Within PET-OMat-S (machine-learned potential), AuAlS2 [I4/mcm] (lattice fixed to that of InAlS2) is found to have a lowest optical phonon at the zone centre (negative if imaginary) of -131.5 cm⁻¹.

Within r2SCAN, MgPt2Al [P4/mmm] (lattice fixed to that of MgAu2Al) (remark: without LO-TO splitting) is found to have a top optical phonon of 255 cm-1.

Within r²SCAN+D3(BJ)-ATM, Ba2ScO3Cl [P4/nmm] (remark: without LO-TO splitting) is found to have a top optical phonon of 625 cm-1.

Within OFR2, PdAuIn4 [P4/mmm] is found to have a computed band gap of 0.0 eV.

MgZn2Sn2Se5 [R3m] was studied in optB86b-vdW, where its density of states within about 0.2 eV of the Fermi level equals 0.100 states/eV per atom.

Sn2Si2Ge [R3m] was studied in PET-OMat-S (machine-learned potential) (remark: without LO-TO splitting), where its top optical phonon equals 379 cm-1.

CaAuZn2Si [I4mm] (-1.2% uniaxial strain parallel to [100]) was studied in WC, where its density of states within about 0.2 eV of the Fermi level equals 0.321 states/eV per atom.

Within r2SCAN, Rh4Ni [C2/m] is found to have a net moment of 0.2 μB/atom.